compound, symmetry, case, functional, average distance between the defect Si and its 4 neighbouring Ga atoms in a supercell of 64 lattice sites sampled at a single k-point [Å]
zinc-blende GaAs, F-43m, "Si on As's site next to a vacancy of As, charge 0, C1 symmetry", RPBE at r2SCAN's lattice, 2.376